When the gas-phase reaction FeCpH(CO)2 → FeH(CO)2 + Cp is calculated with a collision-limit estimate on ωB97M-V//PBE0-D3(BJ) (remark: not checked against measurements; unsure, as CCSD(T) disagrees; a ground state's spin is unsure), the log10 of an upper bound on the high-pressure rate constant in s⁻¹ (200 °C) is -20.3, the log10 of an upper bound on the high-pressure rate constant in s⁻¹ (300 °C) is -12.8 and the log10 of an upper bound on the high-pressure rate constant in s⁻¹ (400 °C) is -7.4.
When the gas-phase reaction GaPh3 → GaPh2 + Ph is calculated with a collision-limit estimate on ωB97M-V//PBE0-D3(BJ) (remark: not checked against measurements), the log10 of an upper bound on the high-pressure rate constant in s⁻¹ (200 °C) is -20.5, the log10 of an upper bound on the high-pressure rate constant in s⁻¹ (300 °C) is -13.2 and the log10 of an upper bound on the high-pressure rate constant in s⁻¹ (400 °C) is -8.2.
When the gas-phase reaction GaH3(NCMe) → GaH3 + MeCN (NCMe: acetonitrile) is calculated with a collision-limit estimate on ωB97M(2)//PBE0-D3(BJ) (remark: not checked against measurements), the log10 of an upper bound on the high-pressure rate constant in s⁻¹ (200 °C) is 9.9, the log10 of an upper bound on the high-pressure rate constant in s⁻¹ (300 °C) is 11.0 and the log10 of an upper bound on the high-pressure rate constant in s⁻¹ (400 °C) is 11.8.
When the gas-phase reaction PH2(hmds) → PH2 + hmds (hmds: bis(trimethylsilyl)amido) is calculated with a collision-limit estimate on ωB97M(2)//PBE0-D3(BJ) (remark: not checked against measurements), the log10 of an upper bound on the high-pressure rate constant in s⁻¹ (200 °C) is -17.9, the log10 of an upper bound on the high-pressure rate constant in s⁻¹ (300 °C) is -11.4 and the log10 of an upper bound on the high-pressure rate constant in s⁻¹ (400 °C) is -6.8.